Within HSE06, Al$_{4}$IrRh$_{3}$ [No. 123] (under biaxial strain of +2% in the (110) plane, other dimensions fixed) is found to have a D(E) averaged from about 0.2 eV below to about 0.2 eV above E$_{F}$ of 0.175 states/eV per atom, an E$_{strained}$ − E$_{unstrained}$ of 16.58 meV atom⁻¹ and an average in-plane stress (tensile positive) of 9.552 GPa.

Within LDA, BaNi$_{3}$Si [No. 129] (in the BaAu$_{3}$Si lattice) is found to have a D(E) averaged from about 0.2 eV below to about 0.2 eV above E$_{F}$ of 1.439 states/eV per atom and a largest local spin magnetic moment μ$_{spin}$ of 0.000 μB.

Within HSE12, IrRe$_{3}$ [No. 221] (+1% isotropic strain within the (001) plane) is found to have a D(E) averaged from about 0.2 eV below to about 0.2 eV above E$_{F}$ of 0.446 states/eV per atom and a Fermi-surface average of v$_{F}$ of 8.874 10⁵ m/s.

AlPd$_{5}$Zn$_{4}$ [No. 123] was studied in PBEsol, where its D(E) averaged from about 0.2 eV below to about 0.2 eV above E$_{F}$ equals 0.305 states/eV per atom, its elastic constant C$_{11}$ equals 165.6 GPa, its elastic constant C$_{12}$ equals 189.5 GPa, its elastic constant C$_{13}$ equals 144.7 GPa, its elastic constant C$_{33}$ equals 219.2 GPa and its elastic constant C$_{44}$ equals 81.60 GPa.

211 MAX phase AlCTa$_{2}$ was studied in r2SCAN+SOC, where its D(E) averaged from about 0.2 eV below to about 0.2 eV above E$_{F}$ equals 0.335 states/eV per atom.

rock-salt AlP [No. 225] was studied in LDA, where its D(E) averaged from about 0.2 eV below to about 0.2 eV above E$_{F}$ equals 0.342 states/eV per atom and its Fermi-surface average of v$_{F}$ equals 6.644 10⁵ m/s.

AsIn$_{3}$Sb$_{2}$ [No. 139] (uniaxially strained by -0.8% along [110]) was studied in WC, where its D(E) averaged from about 0.2 eV below to about 0.2 eV above E$_{F}$ equals 0.573 states/eV per atom.

NaOsBr6 [R-3m] (at 1 GPa) was studied in PBEsol, where its D(E) averaged from about 0.2 eV below to about 0.2 eV above E$_{F}$ equals 0.641 states/eV per atom, its spin polarisation of the electronic states near the Fermi level equals 13.84 % and its largest local spin magnetic moment μ$_{spin}$ equals 1.635 μB.

Within HSE06, Cr7Ge [Pm-3] (+2% biaxial strain in the (111) plane, other dimensions held) is found to have a D(E) averaged from about 0.2 eV below to about 0.2 eV above E$_{F}$ of 0.472 states/eV per atom, an E$_{strained}$ − E$_{unstrained}$ of 15.83 meV atom⁻¹ and an average in-plane stress (tensile positive) of 10.57 GPa.

Within HSE06+D3(BJ), SSnTaTe$_{3}$ [No. 156] is found to have a D(E) averaged from about 0.2 eV below to about 0.2 eV above E$_{F}$ of 0.570 states/eV per atom.

Ca8Ir [Fm-3m] was studied in PBEsol (remark: doubtful), where its D(E) averaged from about 0.2 eV below to about 0.2 eV above E$_{F}$ equals 0.708 states/eV per atom.

Within LDA+U, LiFePb2O6 [I4/m] is found to have a D(E) averaged from about 0.2 eV below to about 0.2 eV above E$_{F}$ of 0.331 states/eV per atom, a spin polarisation of the electronic states near the Fermi level of 2.18 % and a largest local spin magnetic moment μ$_{spin}$ of 2.488 μB.